Crystal; System; Theory; Remark; Net spin on all the Al atoms [electrons]; Net spin on all the O atoms [electrons]; Net spin on all the P atoms [electrons]
alpha-Al2O3; substitutional phosphorus on the aluminum site (PAl), +1 charge state, S = 1/2, symmetry close to C3; hybrid DFT (HSE06); this charge is never the stable one; 0.02; 0.51; 0.47